compound  space group  theory  density-of-states mass of the electrons [mₑ]  electron mass in the lightest direction [mₑ]  electron mass in the heaviest direction [mₑ]  electrons' distance to the next band at their edge [eV]  density-of-states mass of the holes [mₑ]  hole mass in the lightest direction [mₑ]
InSeI  P3m1  r2SCAN  0.18  0.18  0.21  4.12  3.61  1.29
KMnSb  P4/nmm  r²SCAN+rVV10  3.46  1.26  1.40  0.44  3.58  0.51